Computed values

Calculations on AgLiSb₂Sr₂ in #187 with r2SCAN yield an electron band mass of 0.32 m_0.
Calculations on As₄BeMgSn₂ in #121 with r2SCAN (remark: doubtful) yield an electron band mass of 0.14 m_0.
Calculations on Br₂CaPbTe in #10 with r2SCAN+rVV10 yield an electron band mass of 0.35 m_0.
With rev-vdW-DF2, we obtain for Ga₂SeTe in #160 (remark: doubtful: the gap is so narrow that the bands may be inverted) an electron band mass of 0.09 m_0.